Simulation summary

Compound & Space group & Theory & Result \\
\hline
monoclinic Br₃CF₃Ge & #12 & HSE06+D3 & volumetric mass density 3.019 g/cc; avg. NN distance rNN 1.774 angstrom; cell length a 12.57 angstrom; lattice parameter b 9.701 angstrom; length of lattice vector c 6.878 angstrom; angle β between the conventional lattice vectors a and c 90.96 deg \\
orthorhombic AuIn₄Pd₅ & #71 & DFT (r2SCAN) & volumetric mass density 10.40 g/cc; avg. NN distance rNN 2.720 angstrom; cell length a 3.644 angstrom; lattice parameter b 8.573 angstrom; length of lattice vector c 12.15 angstrom; average distance from the In site to its first coordination shell 2.761 angstrom \\